DFT results

formula  symmetry  functional  result
Ga$_{2}$Zn$_{3}$Zr$_{3}$  Cmcm  r2SCAN  electrons per atom (filled shells, Zr 4d) 3.3; band centre from the Fermi level (filled shells, Zr 4d) -1.54 eV; electrons per atom (filled shells, Zn 3d) 9.9; band centre from the Fermi level (filled shells, Zn 3d) -7.30 eV; electrons per atom (filled shells, Ga 4s) 1.3; band centre from the Fermi level (filled shells, Ga 4s) -6.80 eV
RbK2IBr4  C2/c  r2SCAN+rVV10  electrons per atom (filled shells, Rb 4p) 6.0; band centre from the valence band top (filled shells, Rb 4p) -9.77 eV; electrons per atom (filled shells, K 3p) 6.0; band centre from the valence band top (filled shells, K 3p) -12.52 eV; electrons per atom (filled shells, I 5p) 4.8; band centre from the valence band top (filled shells, I 5p) -1.67 eV
orthorhombic As$_{2}$Cu$_{4}$O$_{9}$  -  r2SCAN+U  electrons per atom (filled shells, Cu 3d) 9.2; band centre from the valence band top (filled shells, Cu 3d) -3.24 eV; electrons per atom (filled shells, As 4s) 0.5; band centre from the valence band top (filled shells, As 4s) -9.26 eV; electrons per atom (filled shells, As 4p) 1.2; band centre from the valence band top (filled shells, As 4p) -5.30 eV
GeP$_{2}$Sc$_{6}$Se$_{3}$  C2/m  r2SCAN  electrons per atom (filled shells, Sc 3d) 1.8; band centre from the Fermi level (filled shells, Sc 3d) -3.13 eV; electrons per atom (filled shells, Ge 4s) 1.4; band centre from the Fermi level (filled shells, Ge 4s) -8.71 eV; electrons per atom (filled shells, Ge 4p) 3.4; band centre from the Fermi level (filled shells, Ge 4p) -2.13 eV
F$_{3}$RbSn  P2$_{1}$/c  r2SCAN  electrons per atom (filled shells, F 2p) 5.7; band centre from the valence band top (filled shells, F 2p) -3.65 eV
Ni$_{3}$Si$_{7}$Sr$_{3}$  Amm2  r2SCAN  electrons per atom (filled shells, Ni 3d) 8.9; band centre from the Fermi level (filled shells, Ni 3d) -2.30 eV; electrons per atom (filled shells, Si 3p) 3.1; band centre from the Fermi level (filled shells, Si 3p) -3.23 eV
Sr2ZnGe2O7  P-421m  r2SCAN  electrons per atom (filled shells, O 2p) 5.2; band centre from the valence band top (filled shells, O 2p) -1.96 eV
C$_{7}$H$_{6}$Cl$_{2}$N$_{2}$S  P$\bar{1}$  r2SCAN+rVV10  electrons per atom (filled shells, S 3p) 4.5; band centre from the valence band top (filled shells, S 3p) -1.14 eV; electrons per atom (filled shells, Cl 3p) 5.0; band centre from the valence band top (filled shells, Cl 3p) -3.61 eV
As$_{2}$BaMgYb  Cmc2$_{1}$  r2SCAN+rVV10  electrons per atom (filled shells, Ba 5p) 6.0; band centre from the Fermi level (filled shells, Ba 5p) -14.35 eV; electrons per atom (filled shells, Yb 5d) 1.9; electrons per atom (filled shells, Yb 4f) 13.8; band centre from the Fermi level (filled shells, Yb 4f) -0.15 eV; electrons per atom (filled shells, As 4s) 1.6
CNSbSc$_{3}$  P$\bar{3}$m1  r2SCAN  electrons per atom (filled shells, Sc 3d) 1.7; band centre from the Fermi level (filled shells, Sc 3d) -2.49 eV; electrons per atom (filled shells, C 2p) 3.5; band centre from the Fermi level (filled shells, C 2p) -1.23 eV; electrons per atom (filled shells, Sb 5s) 1.7; band centre from the Fermi level (filled shells, Sb 5s) -9.74 eV
Cs3ThF7  Cm  r2SCAN  electrons per atom (filled shells, F 2p) 5.6; band centre from the valence band top (filled shells, F 2p) -0.74 eV
C$_{19}$H$_{19}$FeN  P2$_{1}$  r2SCAN+rVV10  electrons per atom (filled shells, N 2p) 3.6; band centre from the valence band top (filled shells, N 2p) -3.72 eV; electrons per atom (filled shells, H 1s) 0.7; band centre from the valence band top (filled shells, H 1s) -6.43 eV; electrons per atom (filled shells, Fe 3d) 6.7; band centre from the valence band top (filled shells, Fe 3d) -0.61 eV